Simulation summary

With r2SCAN+D3(BJ), we obtain for a (010) slab of monoclinic O7 Sc2 V2 in C2/m, No. 12 (4.4 Å film) a maximum site-projected spin moment of 0.806 μ_B.

With mBEEF, we obtain for trigonal F6 Fe1 Li1 Ra1 in P312, No. 149 a maximum site-projected spin moment of 4.274 μ_B.